DFT results

[transition-state theory on r²SCAN+rVV10 (no better than guessing on published processes)] TiN(111), with a full layer of O in the places of the next N, and H on one O in three versus methylated amorphous SiO2 (a model of SiOCH), with 2.8 Si-CH3 and 1.4 OH per nm², initial uptake of bis(ethylcyclopentadienyl)ruthenium after the inhibitor butylphosphonic acid (100 Pa; a full layer wherever it stays), p_precursor = 10 Pa (remark: this method missed its lab check on sticking probabilities; first steps on ideal surfaces, not a film's selectivity; one patch of a glass that a learned potential made; the limits are for a further step that takes 1 s or no time; the slab may have a lower form; this approach missed its lab check on selectivity; uptake on oxidised TiN is rough): lower limit of log10 of the uptake rate on oxidised TiN over that on SiOCH (150 °C) = 2.3, upper limit of log10 of the uptake rate on oxidised TiN over that on SiOCH (150 °C) = 18.9